SiH2I2 adsorbed on bare InP(110), coverage 0.68 per nm², intact by r2SCAN+rVV10 (remark: at best metastable, as a reacted form is lower in r2SCAN+rVV10) → shortest bond from adsorbate I to surface In 3.25 Å, largest Δd(I-Si) on adsorption 0.027 Å, largest Δd(Si-H) on adsorption -0.002 Å